Calculated properties

## gaseous Co(CH3N(CH3)NH)Cl
ωB97M-V//ωB97X-D3(BJ) results
energy of the doublet relative to the quartet: 30.4 kJ/mol

## gaseous Co(acac)(OOH), acac: acetylacetonate
r2SCAN-D4//ωB97X-D3(BJ) results
energy of the doublet relative to the quartet: 6.2 kJ/mol